{"compound": "RbHg2AlTe4", "space_group": "I222, #23", "method": "vdW-DF2", "mean atomic volume [Å³ per atom]": 41.5}
{"compound": "Ca3MgC6", "space_group": "Pm, #6", "method": "HSE06", "Hill-averaged shear modulus G_H [GPa]": 18.49, "Hill Young's modulus E_H [GPa]": 50.88, "Poisson's ratio (Voigt–Reuss–Hill average)": 0.376, "longitudinal sound speed in the polycrystalline material [km/s]": 6.401, "polycrystalline shear wave velocity [km/s]": 2.854, "Debye temperature Θ_D from the average sound velocity [K]": 381.7}
{"compound": "CrB-type zirconium monosilicide (100)", "system": "t_film = 11.2 Å", "method": "AM05", "work function Φ [eV]": 3.50}
{"compound": "CaGeO3 (calcium metagermanate)", "space_group": "R-3, #148", "method": "OFR2", "calculated bandgap [eV]": 3.99}
{"compound": "SnS (tin monosulfide)", "space_group": "P4/nmm, #129", "system": "(110) slab, t_film = 8.8 Å", "method": "LDA", "remark": "doubtful: it includes the strain energy of another functional's geometry", "surface energy σ [J m-2]": 0.35}
{"compound": "Hf2ZrTi2S10", "space_group": "C2/m", "system": "sheet, 1 layer", "method": "rev-vdW-DF2", "IP [eV]": 6.28}
{"compound": "Pt2Ni2Cu2Al9", "space_group": "P-3m1, #164", "method": "r²SCAN", "a-axis length [Å]": 4.139, "cell parameter along the c axis [Å]": 14.97}
{"compound": "LuCuZnAs2", "space_group": "P3m1, #156", "system": "neutral Va_{Zn} center, 30 atoms per supercell, pure elements as reference", "method": "PBEsol", "E_form [eV]": 0.61}
{"compound": "cubic perovskite CsCdF3", "space_group": "Pm-3m", "system": "Mg substituting for Cd, 1 in 7", "method": "LDA", "remark": "doubtful: it includes the strain energy of another functional's geometry", "substitution energy E_sub [eV]": -4.26}
{"compound": "Mo3Ru2Ni (11-20)", "space_group": "P-6m2, #187", "system": "t_film = 4.1 Å", "method": "PBEsol", "work function Φ [eV]": 4.25}
{"compound": "Ta4W3Mo", "space_group": "Pmmm", "system": "Nb substituting for Ta (next to 4 Mo and 4 W), 1 in 16", "method": "r²SCAN", "density of states within about 0.4 eV of the Fermi energy [states/eV per atom]": 0.764}
{"compound": "ZnTe (zinc telluride)", "space_group": "F-43m, #216", "system": "As_{Zn} center, site fraction 1/27", "method": "HSE06", "remark": "doubtful", "net μ_spin per cell [μ_B]": 1}
{"compound": "Na5PuO6", "space_group": "C2/m", "system": "neutral O vacancy (site 1 of 2), 36-atom cell, from the pure elements", "method": "PBEsol", "E_form [eV]": 3.47}
{"compound": "TaCr2S6", "space_group": "P-31m", "method": "r2SCAN+D3(BJ)", "E_f [eV atom⁻¹]": -1.03}
{"compound": "Nb2Pd", "space_group": "P4/nmm, #129", "system": "vanadium on the niobium site (next to 13 Nb and 1 Pd), site fraction 1/16", "method": "HISS", "density of states within about 0.4 eV of the Fermi energy [states/eV per atom]": 0.609}
{"compound": "Pt3Cu7", "space_group": "C2/m, #12", "method": "HSE06", "remark": "doubtful: it includes the strain energy of another functional's geometry", "E_f [eV atom⁻¹]": -0.18}
{"compound": "TiRhAs (110)", "space_group": "F-43m, #216", "system": "t_film = 4.1 Å", "method": "SCAN+rVV10", "remark": "doubtful: it includes the strain energy of another functional's geometry", "surface energy σ [J m-2]": 2.03}
{"compound": "TaWSSe3", "space_group": "P-3m1, #164", "system": "P_{Se} center (site 2 of 3), site fraction 1/18", "method": "r²SCAN", "density of states within about 0.4 eV of the Fermi energy [states/eV per atom]": 0.314}
{"compound": "Zr4ZnGaC2 (11-20)", "space_group": "P-6m2, #187", "system": "t_film = 4.9 Å", "method": "HSE06", "remark": "doubtful: it includes the strain energy of another functional's geometry", "surface energy σ [J m-2]": 2.10}
{"compound": "Sr2Cu (010)", "space_group": "C2/m, #12", "system": "t_film = 4.3 Å", "method": "r2SCAN+D3(BJ)-ATM", "remark": "doubtful", "density of states within about 0.2 eV of the Fermi energy [states/eV per atom]": 0.753}
{"compound": "Ba2BiTaO6", "space_group": "R-3", "system": "Ir substituting for Ta, 1 in 4", "method": "PBEsol", "net μ_spin per cell [μ_B]": 2, "highest spin magnetic moment among all atomic sites [μ_B]": 0.928}
{"compound": "HfZr2S4Se2", "space_group": "P3m1, #156", "system": "La_{Hf} center, site fraction 1/4", "method": "MS0", "remark": "doubtful", "net μ_spin per cell [μ_B]": 0.334, "highest spin magnetic moment among all atomic sites [μ_B]": 0.025}
{"compound": "La2OSe2", "space_group": "Cmc21", "system": "(110) surface, 12.0 Å film", "method": "PBEsol", "surface energy σ [J m-2]": 0.92}
{"compound": "BaFeNiP2", "space_group": "C2", "system": "neutral Ni vacancy, 30-atom cell", "method": "PBEsol", "density of states within about 0.4 eV of the Fermi energy [states/eV per atom]": 0.683, "net μ_spin per cell [μ_B]": 0.004, "highest spin magnetic moment among all atomic sites [μ_B]": 1.076}